{"compound": "A15 Nb3Ge", "space_group": "Pm-3n", "system": "Sc substituting for Nb, 8.33% Sc", "method": "HSE06", "near-Fermi-level density of states (DOS, window half-width ≈ 0.4 eV) [states/eV per atom]": 0.789}
{"compound": "Co5Rh3", "space_group": "P2/m", "method": "r2SCAN", "near-Fermi-level density of states (DOS, window half-width ≈ 0.4 eV) [states/eV per atom]": 0.946, "spin polarization near the Fermi level [%]": -59.39, "largest atomic spin magnetic moment [Bohr magnetons]": 2.128}
{"compound": "CHfN2Nb3", "space_group": "C2", "system": "vanadium substituting for Nb (site 3 of 3), site fraction 1/15", "method": "r2SCAN", "near-Fermi-level density of states (DOS, window half-width ≈ 0.4 eV) [states/eV per atom]": 0.394}
{"compound": "FeNi5", "space_group": "Amm2", "system": "neutral Fe monovacancy, supercell of 36 atoms", "method": "r2SCAN", "near-Fermi-level density of states (DOS, window half-width ≈ 0.4 eV) [states/eV per atom]": 1.026, "spin polarization near the Fermi level [%]": -70.97, "net magnetic moment of the simulation cell (spin only) [Bohr magnetons]": 35.92, "largest atomic spin magnetic moment [Bohr magnetons]": 3.178}